{"compound": "Ir(111) on LaPO4(001) (monazite structure)", "method": "r2SCAN+rVV10", "interface distance d_int [Å]": 2.02}
{"compound": "Pnma Ba3GeO(010) on I41/a AgTcO4(001)", "method": "r2SCAN+rVV10", "work of separation W_sep [J/m^2]": 3.35, "closest atomic contact across the interface [Å]": 1.85, "interface dipole potential step ΔV [eV]": -3.03}